Calculated properties

(001) surface of β (C2/m) Ga2O3, Δμ_H2O = -1.5 eV (vs. the gas-phase H2O molecule, 0 K), most stable termination identified; r²SCAN+rVV10 (remark: not checked against measurements); θ_H2O: 5.4 H2O per nm²
monoclinic ZrO2 in P21/c, interstitial C, net spin 1 μB at charge +3 and 0 μB at charge +2, in a metastable form at charge +3; DD-r²SCAN (remark: one charge is never the lowest (negative U); the host also self-traps holes; from an extrapolated curve; such barriers missed their lab check, and real ones can be far lower); classical hole trapping barrier from configuration-coordinate potential energy curves, defect charge +2 before capture: 0.00 eV
4H-SiC, Au interstitial, 4H polytype, charge +2, spin 1/2, about Cs symmetry, nucleus: C with 4 Si at 1.88 to 1.89 Å, 2.86 Å from the atom with the most spin; r²SCAN on HSE06 geometries (remark: in a test radical the isotropic part was over 25% off the all-electron value); ¹³C isotropic hyperfine parameter a_iso: 15.0 MHz; ¹³C anisotropic hyperfine parameter b (A∥ = a + 2b): 4.12 MHz
amorphous In3GaZn2O8 capped with amorphous Al2O3, Ga atom (bonded to 3 O at 1.78 to 1.81 Å and 1 F at 1.90 Å; bonded to the added F; 0.9 Å into the amorphous In3GaZn2O8 from the interface) at an O vacancy with added F (charge +1; 1.2 Å into the amorphous In3GaZn2O8 from the interface) in a stack; r²SCAN ΔSCF on HSE06 geometries (remark: atoms' shifts narrowly missed their lab check; one small model of the interface); Ga 2p BE shift (reference: mean peak position inside the amorphous In3GaZn2O8, defect absent): 0.37 eV
Ga-Zn-O in the amorphous phase (Ga:Zn at. ratio 1:1), Zn atom (bonded to 4 O; 3.85 Å from the defect) at an O vacancy holding two H (charge 0; as two H on metals; the missing O was bonded to 2 Ga and 1 Zn; nearest metals Ga at 1.8 Å, Ga at 2.1 Å, Zn at 2.1 Å, Ga at 3.5 Å and Zn at 3.7 Å); r2SCAN meta-GGA (remark: such values missed their lab check; a learned potential made the glass); ⁶⁷Zn quadrupole coupling constant (C_Q): 21.6 MHz; EFG asymmetry parameter η: 0.45
single F-for-O substitution in an amorphous InGaZnO4 model obtained by cooling at 270 K ps⁻¹; HSE06 (relaxed in HSE06) (remark: a learned potential made the glass; not checked against measurements; a lower hop is often missed; one hop doesn't show how mobile it is); standard deviation over sites of the lowest single-hop barrier for F migration, charge +1: 0.57 eV
wurtzite AlN, complex formed by a substitutional Ti impurity at the Al site and a substitutional Y impurity at the Al site, charge -1, spin 1, about Cs symmetry, nucleus: Al with 4 N at 1.89 to 1.92 Å, 2.85 Å from the atom with the most spin; HSE06 hybrid DFT; ²⁷Al CQ: -1.57 MHz; EFG asymmetry parameter η: 0.71; atomic spin population (Voronoi partitioning): 0.032 electrons; s-orbital spin population in the atom's PAW sphere: 0.001 electrons; PAW-sphere p spin population of the atom: 0.002 electrons; d contribution to the site's PAW-sphere spin magnetisation: 0.006 electrons
clean Ta(110) single-crystal surface, ordered monolayer of the alcohol C8H18O (R-OH → RO* + ½ H2, R = octyl), Γ = 5.21 molecules nm⁻², 2/cell; r²SCAN+rVV10 on rev-vdW-DF2 geometries (remark: not checked against measurements); energy change per molecule on reaction of the gas with the uncoated surface (negative if energy is released): -2.85 eV; substrate work function before coating: 5.00 eV
substitutional zinc (Zn_Hf) near the interface in an amorphous HfO2-on-In3GaZn2O8 stack, both layers amorphous, 2.0 Å from interface 1 in a-HfO2, coordinated by 8 O; r2SCAN meta-GGA (remark: one site in one model; one charge is only metastable; includes a wider rearrangement of the stack; involves a charge at which the stack's own anions bond to each other; the same calculation in HSE06 missed its lab check); +1/0 trap level above the valence band edge of amorphous In3GaZn2O8: -0.09 eV
Si-I, complex formed by a substitutional S dopant and a Cl interstitial, charge state 0, Cs symmetry; HSE06 at r²SCAN's lattice; ⟨d(S–Si)⟩ (defect S, 2 neighbors, 64-site cell, 1 k-point): 2.172 Å; length of the Cl–Si bond at the defect center in a supercell of 64 lattice sites with single-k-point sampling: 2.121 Å
gaseous TaMe, name: methyltantalum; G0W0@ωB97X-D3(BJ)//ωB97X-D3(BJ) (remark: not checked against measurements); electron binding energy of occupied level 1, numbered downward from the highest with degenerate levels taken together: 6.5 eV; electron binding energy of occupied level 2, numbered downward from the highest with degenerate levels taken together: 7.2 eV; electron binding energy of occupied level 3, numbered downward from the highest with degenerate levels taken together: 7.6 eV; electron binding energy of occupied level 4, numbered downward from the highest with degenerate levels taken together: 10.7 eV; electron binding energy of occupied level 5, numbered downward from the highest with degenerate levels taken together: 14.1 eV; electron binding energy of occupied level 6, numbered downward from the highest with degenerate levels taken together: 21.8 eV
N on O's site near the interface of amorphous Al2O3 on amorphous InGa3Zn2O8, 1.8 Å into the amorphous Al2O3 from interface 1, at a site bonded to 2 Al + 1 Ga, Fermi level at the VBM of amorphous InGa3Zn2O8, against N2 molecules and O2 molecules; r2SCAN meta-GGA (remark: one site in one model; includes a wider rearrangement of the stack; not checked against measurements); defect formation energy in charge state +2: 3.00 eV
In-Ga-O in the amorphous phase (In:Ga at. ratio 2:1), In atom (bonded to 5 O at 2.04 to 2.28 Å), undefected host, quenched structure no. 8; LAK on r²SCAN geometries (remark: such values missed their lab check, which had only other elements; a learned potential made the glass); ¹¹⁵In nuclear quadrupole coupling constant (C_Q): -184 MHz
the reaction MoO2Br2* → MoO2Br* + Br* on Mo(321) precovered with 7.2 CO per nm², 1.11 nm² cell; r²SCAN+rVV10//rev-vdW-DF2 (remark: the same calculation in rev-vdW-DF2 missed its lab check on clean surfaces' barriers; the saddle has no imaginary mode on a rigid slab; the layer rearranges into a higher form than its reference, and a lower one may exist; the clean surface's value is doubtful); change in apparent activation energy relative to the clean surface, both measured from the gas phase: 2.68 eV
gas-phase protolysis MoH2(EtCp)2 + HI → MoH2(EtCp)I + EtCpH, EtCpH: 1-ethylcyclopentadiene; transition-state theory with Eckart tunneling on PW6B95-D3(BJ)//ωB97X-D3(BJ) (remark: the same calculation in ωB97M-V missed its lab check on rates); log10 of the high-pressure-limit rate constant (cm³ molecule⁻¹ s⁻¹) at 100 °C: -37.9; log10 of the high-pressure-limit rate constant (cm³ molecule⁻¹ s⁻¹) at 200 °C: -32.8; log10 of the high-pressure-limit rate constant (cm³ molecule⁻¹ s⁻¹) at 300 °C: -29.5; log10 of the high-pressure-limit rate constant (cm³ molecule⁻¹ s⁻¹) at 400 °C: -27.1
CuAu-I ordered InGaAs2 in P-4m2, Si on Ga's site next to a vacancy of As, In and Ga in alternate (001) planes (the real alloy is mostly random), charge 0, Cs symmetry, local vibrational mode: the highest of 3; r2SCAN meta-GGA; change in harmonic wavenumber when the defect's silicon-28 atom is replaced by silicon-30: -7.1 1/cm